Calculations on Ni2CaSi2 in I4/mmm with LDA yield a D(E) averaged from about 0.2 eV below to about 0.2 eV above E_F of 0.568 states/eV per atom.

With PBEsol, we obtain for HfMoN2 in P-6m2 a D(E) averaged from about 0.2 eV below to about 0.2 eV above E_F of 0.618 states/eV per atom, a Fermi velocity averaged over the Fermi surface of 2.852 10⁵ m/s, a G_Hill of 131.3 GPa, an isotropic Young's modulus in the Voigt–Reuss–Hill (VRH) scheme of 346.1 GPa, an elastic stiffness c11 of 505.4 GPa and an elastic stiffness c12 of 210.1 GPa.

With r²SCAN, we obtain for a slab model of the (111) surface of Ni3Cu (roughly 8 angstroms thick) a D(E) averaged from about 0.2 eV below to about 0.2 eV above E_F of 1.019 states/eV per atom, a near-E_F spin polarization of -75.11 % and a max. atomic spin moment m_s of 0.707 μ_B.

Calculations on NbTiC2(11-20) surface in R-3m (t_film = 6.2 Å) with PBE yield a D(E) averaged from about 0.2 eV below to about 0.2 eV above E_F of 0.558 states/eV per atom.